Computed values

* S in Ag at 550 K: r2SCAN meta-GGA grain boundary segregation free energy -0.496 eV, E_seg,min -0.754 eV, solute-induced volume change ΔV per solute atom 1.37 Å3
* Ta3Al2C (100)/Hf2S (0001) stack: r²SCAN+rVV10 interface separation energy 4.17 J/m2, minimum interfacial distance 2.15 angstrom, contact potential difference Φ(Ta3Al2C) − Φ(Hf2S) -0.224 eV
* Ti5Si3 (10-10)/CuSe2 (010) stack: r²SCAN+rVV10 interface separation energy 3.66 J/m2, minimum interfacial distance 2.36 angstrom, contact potential difference Φ(Ti5Si3) − Φ(CuSe2) -1.44 eV
* Na (110)/Ni3Ge (110) stack: r²SCAN+rVV10 interface separation energy 1.70 J/m2, minimum interfacial distance 2.74 angstrom, contact potential difference Φ(Na) − Φ(Ni3Ge) -1.41 eV
* InGaO3 (0001)/hexagonal BN (0001) junction: r²SCAN+rVV10 with HSE06 band edges band offset VBM(InGaO3) − VBM(BN) -2.79 eV, band offset CBM(InGaO3) − CBM(BN) -5.01 eV
* Hf2N2S (01-11)/CaCN2 (01-12) stack: r²SCAN+rVV10 interface separation energy 1.06 J/m2, minimum interfacial distance 2.31 angstrom, interface dipole 1.65 eV
* MgWRh2 (space group P4/mmm, tetragonal): r2SCAN meta-GGA magnetic moment 0.00 μ_B/atom
* InOF (100)/CuGaSe2 (110) junction: r²SCAN+rVV10 with HSE06 band edges band offset VBM(InOF) − VBM(CuGaSe2) -2.89 eV, band offset CBM(InOF) − CBM(CuGaSe2) -1.11 eV
* bilayer with WSSe on top of phosphorene: r²SCAN+rVV10 with HSE06 band edges (remark: this method failed a lab check: barrier for holes) band offset VBM(phosphorene) − VBM(WSSe) -0.127 eV
* BaGeS3 (space group P21/c, monoclinic), (010) surface: r²SCAN+rVV10 surface energy per unit area 0.54 J/m2
* WSi2 (001)/GaP (110) stack: r²SCAN+rVV10 minimum interfacial distance 2.28 angstrom, interface dipole -0.225 eV
* PtSn (10-11)/TlErS2 (0001) stack: r²SCAN+rVV10 (remark: this method failed a lab check: work of separation) interface separation energy 0.787 J/m2